First-principles data

Within r²SCAN, an O atom (bonded to 2 Ga and 1 Zn at 1.83 to 1.93 Å) in low-density non-crystalline InGaZnO4 (mass density 5.24 g/cm³) (quenched sample no. 3, free of defects) (remark: such values missed their lab check; a learned potential made the glass) is found to have a ¹⁷O quadrupolar coupling constant C_Q of 4.15 MHz and an asymmetry parameter of the nuclear quadrupole interaction of 0.54.
Within r²SCAN+rVV10, BuNH2 adsorbed on Ru(0001), with a full layer of H in fcc hollows (molecular adsorption, coverage 0.99 nm⁻²) is found to have a minimum N-Ru distance between adsorbate N and surface Ru of 2.41 Å and a largest change in d(C–N) from the free to the adsorbed molecule of 0.018 Å.
Within scalar-relativistic r²SCAN, an isolated system of one neutral titanium atom and one neutral barium atom (lowest-energy state found, μ > 0 for Ba(δ+) polarity) is found to have a dipole moment at a separation of 2.2 Å of 4.18 D, a dipole moment at a separation of 2.4 Å of 4.05 D and a dipole moment at a separation of 2.6 Å of 5.05 D.
Within PBEsol ΔSCF on r²SCAN+rVV10 geometries, an I atom (bonded to Hf of the surface) of reacted HfI4 (split into HfI3 (on F) and I (on Hf)) on fluorinated (-111) facet of m-HfO2 (θ_F = 18.3 nm⁻²) (coverage 0.76 × 10¹⁴ cm⁻²) (remark: its lab check passed, but had no case like this; the surface is metastable, as it has a lower form; other products may be lower) is found to have a binding energy E_b of the iodine 3d5/2 level with respect to the vacuum level of the surface without adsorbates (calibrated to one measured line) of 625.19 eV.
the gas-phase dissociative ionization e⁻ + MoCpMe → MoCp + CH3⁺ + 2 e⁻ was studied in ωB97M-V//ωB97X-D3(BJ) (remark: not checked against measurements), where its thermochemical threshold at 0 K equals 12.77 eV.
Within RPBE, sigma-5 (210)[001] symmetric tilt grain boundary in fcc Cu with Si impurity (solute coverage of one atom per 0.86 nm²) (remark: only its sign in r2SCAN was checked against measurements) is found to have a Rice-Wang change in cleavage work per impurity atom (negative when embrittling), impurity at its minimum-energy site on either cleaved surface of 0.05 eV.
Within ωB97M-V/SMD//B3LYP-D4, the second transition state in the aqueous oxidation of the Ge-H bond of Ge(SiH3)F2-H (a cluster model of SiGe) by HO2⁻ (3 further explicit waters, etchant at 1 mol/L, multistep oxidation; at this point: H-O forms, Ge-H breaks and O-O breaks) (remark: probably too high, as this functional overestimates saddles with a long O-O bond) is found to have a Wiberg bond index of the Ge–H bond to the leaving group of 0.54, an intrinsic atomic orbital partial charge on the central germanium atom of 1.20 e and an IAO charge on the leaving H of -0.04 e.
Within LDA, rutile-type TiO2 ((101) film at -3% biaxial strain, space group P21/c, the ideal rutile cell's axes) (remark: the same calculation in PBEsol on the r2SCAN+rVV10 structure missed its lab check) is found to have an optical dielectric constant along the a axis of 7.71, an electronic dielectric constant ε_∞ along b of 7.55 and a c-axis electronic dielectric constant of 8.73.